Compound & Symmetry & Case & Functional & Remark & Result \\
\hline
Ir(111)-(2×2)-O (fcc hollow, 1/4 ML) & - & band of the antisymmetric deformation of CH3 bonded to C (mixed with the bend of CH bonded to two C and Ru; 2 modes per cell) at the reacting site after the step Ru(EtCp)2 → C14H17Ru* + H* (Ru(EtCp)2 dissociates at a C-H bond of an ethyl's CH3), 1.0 nm² per periodic cell & r2SCAN+rVV10 & such values missed their lab check in r2SCAN+rVV10; the product may have lower forms & intensity-weighted ⟨ν̃_harm⟩ 1477 1/cm; harmonic wavenumber with deuterium substituted for hydrogen 1067 1/cm \\
a-SiO2 with 4.1 surface OH sites per nm² & - & band of the bend of OH bonded to Si (mixed with the motion of the slab's own bonds; the 3rd highest in wavenumber of 3 such; one mode per cell) at the reacting site before the step O-H* + O-MoOCl3* → (O)2MoOCl2* + HCl (earlier: MoOCl4 binds at O-H and loses Cl as HCl), 1.5 nm² per periodic cell & GGA-PBEsol & such values missed their lab check in r2SCAN+rVV10; one small patch, and a learned potential made the glass & ω_harm 836 1/cm \\
wurtzite GaN & P63mc & Be on Ga's site next to a vacancy of N, charge +2, Cs symmetry, local vibrational mode: the 2nd highest of 5 & r²SCAN & - & harmonic vibrational wavenumber 792 1/cm \\
MgO & - & F(O)–B(Mg), charge +2, Cs symmetry, local vibrational mode: the highest of 4 & HSE06 at r2SCAN's lattice & its lab check passed, but had no case like this & harmonic vibrational wavenumber 1198 1/cm \\
a-InGaZnO4 with 6.9 surface OH sites per nm² & - & band of the Zn-O stretch of OH bonded to two Zn (one mode per cell) at the reacting site after the step O-AlCl2* + H2O → O-AlCl(OH)* + HCl (earlier: AlCl3 monomer binds at O-H and loses Cl as HCl), 1.2 nm² per periodic cell & r2SCAN+rVV10 & such values missed their lab check in r2SCAN+rVV10; one small patch, and a learned potential made the glass; noisy force constants; the product may have lower forms; less sure, as it couples to atoms that were held & ω_harm 384 1/cm \\
AlN & - & N(i)–Ga(Al), charge +3, C1 symmetry, local vibrational mode: the only one, mainly a stretch of N-N & RPBE at r2SCAN's lattice & the structure may be metastable in r2SCAN & harmonic vibrational wavenumber 2035 1/cm \\
β-Si3N4(0001) with 6.0 NH2 and 6.0 NH per nm² & - & band of the wag of CH2 bonded to two C (mixed with the C-C stretch of CH2 bonded to two C; C-C stretch of CH bonded to two C and Ru; the lower in wavenumber of 2 such; one mode per cell) at the reacting site after the step Ru(chd)(CO)3 → Ru(chd)(CO)2* + CO (chd = 1,3-cyclohexadiene), 1.5 nm² cell & rev-vdW-DF2 & such values missed their lab check in r2SCAN+rVV10; the product may have lower forms & ω_harm 1239 1/cm \\
pristine Ta(110) slab & - & band of the skeletal bend at CH bonded to two C and Ru (the lower in wavenumber of 2 such; 2 modes per cell) at the reacting site after the step RuCp2 → Ru(C5H5)* + C5H5*, 1.2 nm² per periodic cell & rev-vdW-DF2 & such values missed their lab check in r2SCAN+rVV10; the product may have lower forms & intensity-weighted ⟨ν̃_harm⟩ 561 1/cm \\
rutile GeO2 & P42/mnm & Si on Ge's site next to interstitial H, charge +1, Cs symmetry, local vibrational mode: the 3rd highest of 4, a bend or wag of H across its bond to O & PBEsol at r2SCAN's lattice & - & harmonic vibrational wavenumber 951 1/cm \\
pristine Mo(110) slab & - & loss peak (mostly the symmetric N-H stretch of NH2 bonded to two Mo) in the infrared difference spectrum (after less before, reacting groups only, field normal to the surface, 20 cm-1 line width) of the step NH2* → NH* + H* (earlier: NH2 is adsorbed alone), 1.1 nm² per periodic cell & r2SCAN+rVV10 & such values missed their lab check in r2SCAN+rVV10; the product may have lower forms & ω_harm 3409 1/cm \\
otherwise H-covered Si(111) & - & band of the rock of SiH3 bonded to Si (mixed with the motion of the slab's own bonds; 4 modes per cell) at the reacting site after the step Si2H6(g) → SiH3* + SiH3* (at two neighbouring top atoms (bare Si and bare Si)), 1.2 nm² cell & r2SCAN+rVV10 & the product may have lower forms & intensity-weighted ⟨ν̃_harm⟩ 519 1/cm; harmonic wavenumber with deuterium substituted for hydrogen 419 1/cm \\
amorphous HfO2 with 6.7 OH per nm² & - & band of the Hf-O stretch of O bonded to Hf and Mo (mixed with the Mo-O stretch of OH bonded to Hf and Mo; Hf-O stretch of OH bonded to Hf and Mo; the higher in wavenumber of 2 such; one mode per cell) at the reacting site after the step O-H* + MoO2Cl2 → O-MoO2Cl* + HCl, 1.2 nm² cell & GGA-PBEsol & such values missed their lab check in r2SCAN+rVV10; one small patch, and a learned potential made the glass; the product may have lower forms & ω_harm 591 1/cm \\